Calculated properties

When a Ga atom (bonded to 4 O; 3.89 Å from the defect) at interstitial H (charge +1; as a hydroxyl; nearest metals Zn at 2.3 Å, Zn at 2.3 Å, Zn at 2.5 Å, In at 2.6 Å and Ga at 2.9 Å) in amorphous InGaZnO4 is calculated with r2SCAN (remark: such values missed their lab check; a learned potential made the glass), the quadrupole interaction constant C_Q of the ⁷¹Ga nucleus is 14.6 MHz and the electric-field-gradient (EFG) asymmetry η is 0.58.